Calculated properties

Formula & Symmetry & Functional & Result \\
\hline
MgRh6GeAs3 & P-6m2 & r2SCAN meta-GGA & plasma frequency 2.99 eV; rms Fermi velocity 3.43 ×10⁵ m/s; resistivity times mean free path 20.6 ×10⁻¹⁶ Ω m²; lowest plasma frequency 2.95 eV; highest plasma frequency 3.05 eV; resistivity times mean free path along best axis 19.2 ×10⁻¹⁶ Ω m² \\
ordered Ba₀.₇₅Sr₀.₂₅Al₂ & R3m, #160 & r2SCAN meta-GGA & volume 25.1 Å³ per atom \\
BaCaMg₂Ni & P4/mmm, #123 & r2SCAN meta-GGA & bulk modulus 30 GPa \\
Al₃RhSc₆ & P2₁/m, #11 & r2SCAN meta-GGA & field gradient Vzz (Rh) -4.88 ×10²¹ V/m²; field gradient's asymmetry (Rh) 0.06 \\